Simulation summary

Co-Pd-Ni compound Co₂Pd₃Ni₃ in No. 8, neutral vacancy on the Pd sublattice (next to 2 Co, 6 Ni and 4 Pd), 24-atom cell / DFT (PBEsol) / average DOS within approximately ±0.4 eV of the Fermi level: 1.264 states/eV per atom / spin polarization ratio near the Fermi energy: -63.11 % / total spin magnetic moment of the cell: 19.55 Bohr magnetons / largest local magnetic moment (spin contribution): 1.909 Bohr magnetons
Nb₂V₂B₃ (niobium vanadium boride) in No. 12 / r2SCAN-L / average DOS within approximately ±0.4 eV of the Fermi level: 0.456 states/eV per atom
CsPdTe (cesium palladium telluride) in No. 12 / v2-sregTM / average DOS within approximately ±0.4 eV of the Fermi level: 0.414 states/eV per atom
Ti-Pd-In compound Ti₂Pd₃In in No. 164, Pd-site Au (next to 1 In, 6 Pd and 7 Ti), 1 in 18 / AM05 / average DOS within approximately ±0.4 eV of the Fermi level: 0.944 states/eV per atom
Th-Pb compound Th₅Pb₃ in No. 193, Pb-site Ge, 1 in 12 / HSE03 / average DOS within approximately ±0.4 eV of the Fermi level: 0.618 states/eV per atom
Co-Pt compound Co₇Pt in No. 225, Co-site Ni (next to 12 Co), 1 in 28 / DFT (PBEsol) / average DOS within approximately ±0.4 eV of the Fermi level: 1.141 states/eV per atom / spin polarization ratio near the Fermi energy: -61.78 % / total spin magnetic moment of the cell: 47.32 Bohr magnetons / largest local magnetic moment (spin contribution): 1.799 Bohr magnetons
Au7Cu2 in P-62m / r2SCAN+SOC (remark: doubtful) / average DOS within approximately ±0.4 eV of the Fermi level: 0.320 states/eV per atom
AlAgPdY₃Mg₃ in No. 174 / hybrid DFT (HSE06) (remark: doubtful) / average DOS within approximately ±0.4 eV of the Fermi level: 0.533 states/eV per atom
V₄C₃ (vanadium carbide) in No. 65 / DFT (r2SCAN) / average DOS within approximately ±0.4 eV of the Fermi level: 0.574 states/eV per atom
PtPd2In in P4/mmm, neutral Pd-on-In antisite, 32-atom cell / DFT (r2SCAN) / average DOS within approximately ±0.4 eV of the Fermi level: 0.822 states/eV per atom
LaPu2B6C3 in R-3m / DFT-LDA (remark: not the ground state) / average DOS within approximately ±0.4 eV of the Fermi level: 0.988 states/eV per atom / spin polarization ratio near the Fermi energy: 70.29 % / largest local magnetic moment (spin contribution): 4.530 Bohr magnetons
IrInO₄ (iridium indium oxide) in No. 109, neutral Ir-on-In antisite defect, 24-atom cell / DFT (PBEsol) / average DOS within approximately ±0.4 eV of the Fermi level: 0.525 states/eV per atom
VSi₂ (vanadium disilicide) in No. 139, Si-site Ge, 1 in 18 / hybrid DFT (HSE06) / average DOS within approximately ±0.4 eV of the Fermi level: 0.319 states/eV per atom
Pt-Ag compound Pt₇Ag in No. 225, neutral vacancy on the Ag sublattice, 32-atom cell / HSE12s / average DOS within approximately ±0.4 eV of the Fermi level: 0.916 states/eV per atom
Fe₅Ge₃ (iron germanide) in No. 229 / LDA (VWN) / average DOS within approximately ±0.4 eV of the Fermi level: 0.851 states/eV per atom / spin polarization ratio near the Fermi energy: 11.52 % / largest local magnetic moment (spin contribution): 2.427 Bohr magnetons; vs experimental value: Fe5Ge3 (B8_2, P63/mmc): ordered moment = 1.3 μB (for Fe, 0 K, 2a site)
A15 IrTi₃ in No. 223, Ti-site Sb, 1 in 24 / BLYP / average DOS within approximately ±0.4 eV of the Fermi level: 1.290 states/eV per atom
SmTl9Te6 in I4/m, Sb substituting for Te (10-fold site), 16.7% Sb / DFT (r2SCAN) / average DOS within approximately ±0.4 eV of the Fermi level: 0.540 states/eV per atom / spin polarization ratio near the Fermi energy: 30.31 % / total spin magnetic moment of the cell: 4.999 Bohr magnetons / largest local magnetic moment (spin contribution): 5.238 Bohr magnetons
V-Pt compound V₁₅Pt in No. 221, neutral vacancy on the vanadium sublattice (site 1 of 4), 32-atom cell / DFT (PBEsol) / average DOS within approximately ±0.4 eV of the Fermi level: 1.259 states/eV per atom
Ba3Ga4Si2 in C2/m, neutral Ga vacancy (next to 1 Ga and 2 Si), 27-atom cell / DFT (r2SCAN) / average DOS within approximately ±0.4 eV of the Fermi level: 0.468 states/eV per atom
NbWMo₂Te₈ (niobium tungsten molybdenum telluride) in No. 187, Te-site Se (site 1 of 4), 1 in 32 / r2SCAN+rVV10 (remark: doubtful: the cells may differ in a second way, such as a distortion that only some of them made, so their differences needn't come from the stated change) / average DOS within approximately ±0.4 eV of the Fermi level: 0.305 states/eV per atom
Ni-Ag-Cu-In compound NiAgCu₂In₂ in No. 156 / HSEsol / average DOS within approximately ±0.4 eV of the Fermi level: 0.257 states/eV per atom
Mo₂P₃ (molybdenum phosphide) in No. 187, neutral vacancy on the P sublattice (4-fold site), 35-atom cell / hybrid DFT (HSE06) / average DOS within approximately ±0.4 eV of the Fermi level: 0.229 states/eV per atom
ReMo₃S₆Se₂ in No. 25 / rev-vdW-DF2 (remark: doubtful: a reported test of magnetic order or of stability may not show what is said of it) / average DOS within approximately ±0.4 eV of the Fermi level: 0.278 states/eV per atom
ordered Ir₂Si₀.₇₅Ge₀.₂₅ in No. 6 / r2SCAN+SOC / average DOS within approximately ±0.4 eV of the Fermi level: 0.476 states/eV per atom